compound  space group  case  theory  remark  result
Ti3HfO8  C2/m  ε_[001] = -0.8%, uniaxial  GFN1-xTB (tight binding)  doubtful  electron effective mass 1.30 electron masses
SnMnCaO4  Imma  ε_[100] = +3%, uniaxial  MACE-MPA-0 (machine-learned potential)  -  volume 14 Å³ per atom
NiRu3Si4  Pm  ε_biax = -3.6% in the (100) plane  GGA-PBEsol  -  computed band gap 0.0 eV
SnMnCu2Se4  Amm2  -  GGA-PBEsol  -  density of states within about 0.4 eV of the Fermi level 0.306 states/eV per atom; spin polarisation near the Fermi level 27.90 %; largest spin moment on one atom 4.480 μB; energy relative to the I-42m order 22.08 meV/atom